Simulation summary

compound, symmetry, case, theory, remark, result
layered hexagonal (held flat) AlN with Ca on 16.7% of the cation sites and Zr on 16.7% of the cation sites, -, "clamped to the wurtzite phase's (0001) plane at -1% biaxial strain, one quasi-random Al32Ca8Zr8N48 cell", r2SCAN+rVV10, -, volume per cation site 22.04 Å³; c/a ratio 1.452; mean in-plane stress (positive if tensile) -24.7 GPa
amorphous Al2O3 (7.2 F nm⁻²), -, "ligand transfer F* + B(CH3)3 → CH3* + BF(CH3)2, which hands CH3 to a top Al atom (originally bonded to 2 O and 2 F), 1.11 nm² cell", transition-state theory on HSE06-D3(BJ)//r2SCAN+rVV10, "r2SCAN+rVV10 missed its lab check on barriers; one patch of a glass that a learned potential made; the products lie above the transition state; the surface is metastable, as it has a lower form", "log10 of the rate of crossing the barrier in s⁻¹ (from the gas at 1 Torr, per free site, 150 °C) -3.2; log10 of the rate of crossing the barrier in s⁻¹ (from the gas at 1 Torr, per free site, 250 °C) -2.7; log10 of the rate of crossing the barrier in s⁻¹ (from the gas at 1 Torr, per free site, 350 °C) -2.3; log10 of the rate constant of crossing the barrier in s⁻¹ (from the adsorbed state, 150 °C) 3.3; log10 of the rate constant of crossing the barrier in s⁻¹ (from the adsorbed state, 250 °C) 4.8; log10 of the rate constant of crossing the barrier in s⁻¹ (from the adsorbed state, 350 °C) 5.8"
gaseous NbF5(NCMe), -, name: (acetonitrile)pentafluoroniobium, binary-encounter-Bethe (BEB) theory on G0W0 levels//ωB97X-D3(BJ), not checked against measurements, peak total electron-impact ionization cross section 15.9 Å²; electron energy at the peak of the ionization cross section 104 eV
"bare CoSi2(111), ending in a Si-Co-Si trilayer", -, "Zr atom (bonded to 3 N and C, and to 3 Co of the surface) of intact adsorbed ZrCp(NMe2)3, coverage 0.91 per nm²", RPBE ΔSCF on r2SCAN+rVV10 geometries, "not checked against measurements; partly dissociated, with a bond stretched by over 18%; less sure for a transition metal in a compound", "core-level Zr 3d5/2 binding-energy shift (relative to Zr bonded to 3 N and 5 C in gaseous ZrCp(NMe2)3, after adding the adsorbate-free surface's work function) 0.21 eV"
ruthenium aluminide, Pm-3m, "atomic F_ads on the (110) face, unreconstructed, with the step along [1-11], on the vicinal (5 4 -1) surface with terraces 10.9 Å wide, one F per 10.3 Å of step, with F in the terrace's middle, bonded to 1 Al of the terrace and 1 Ru of the terrace", DFT (PBEsol), not checked against measurements, energy relative to its best terrace site (the lower of its 2 distinct values) 0.01 eV; energy relative to its best terrace site (the higher of its 2 distinct values) 0.02 eV
the reaction SiH2Br2* → SiH2Br* + Br* on Si-terminated Mo5Si3(110), -, -, RPBE//rev-vdW-DF2, not checked against measurements, reaction energy (each species adsorbed separately) -0.99 eV
Ge4Se3S, P-1, "Si interstitial defect, an ordered alloy, in the growth that favours it most, with chemical potentials relative to the elements of -1.06 eV for Si", r2SCAN+rVV10 with HSE06 band edges, a lower state may be missing; not checked against measurements, formation energy with Fermi level at valence band top (charge +4) 1.65 eV; formation energy with Fermi level at valence band top (charge +2) 1.79 eV; formation energy with Fermi level at valence band top (charge +1) 2.54 eV; formation energy with Fermi level at valence band top (charge 0) 3.02 eV; formation energy with Fermi level at valence band top (charge -1) 3.74 eV; formation energy with Fermi level at valence band top (charge -2) 4.37 eV
clean anatase-TiO2(101) slab, -, "surface Ti atom (bonded to H and 5 O; 0.7 Å below the adsorbate-free surface's top heavy atom) beside the adsorbed product of the step SiH3* → SiH2* + H* (earlier: SiH3(NiPr2) dissociates at its bond to NiPr2), coverage 0.86 per nm²", HSE06 ΔSCF on r2SCAN+rVV10 geometries, "its lab check passed, but had no case like this; its calibration, in a metal, may not carry over; the product may have lower forms; less sure, as electrons probably drifted into a level that the hole pulls down; less sure for a transition metal in a compound", "core-level Ti 2p3/2 binding energy (from the vacuum level of the adsorbate-free surface, calibrated to one measured line) 462.79 eV"
cubic indium phosphide, F-43m, "Mg dopant on an In site neighboring a S dopant on a P site, in its lowest form at each charge", DD-r2SCAN, -, lowest principal value of the elastic dipole (positive if it expands the crystal) (charge 0) -1.4 eV; middle principal value of the elastic dipole (positive if it expands the crystal) (charge 0) -1.1 eV; highest principal value of the elastic dipole (positive if it expands the crystal) (charge 0) -1.1 eV
[Y(C2O4)2(H2O)4]⁻ anion in water, -, "dodecahedral, singlet, ligand bound by 4 carboxyl O; ligand, in any protonation state: oxalate", ωB97M-V/SMD//B3LYP-D4 with no outer waters, -, lowest Wiberg bond order from Y to the ligand's carboxyl O 0.36; highest Wiberg bond order from Y to the ligand's carboxyl O 0.39; lowest Wiberg bond order from Y to water 0.27; highest Wiberg bond order from Y to water 0.29
amorphous InGaZnO_x (In/Ga/Zn molar ratio 4/1/1), -, "In atom (bonded to 5 O; 3.11 Å from the defect) at an O vacancy (charge 0; the missing O was bonded to 3 In; nearest metals In at 1.7 Å, In at 2.1 Å, In at 2.5 Å, In at 3.1 Å and In at 3.1 Å)", LAK on r2SCAN geometries, "such values missed their lab check, which had only other elements; a learned potential made the glass; it may ionize in a larger cell", quadrupole coupling C_Q of ¹¹⁵In 298 MHz
wurtzite ZnO with N replacing O at the 180° domain wall on (21-30), -, "an IDB* with a kink every 2½ cells, whose step moves those kinks, charge -1, one defect per 89 Å² of wall", r2SCAN+rVV10, not checked against measurements, barrier for the same area of wall without the defect 0.491 eV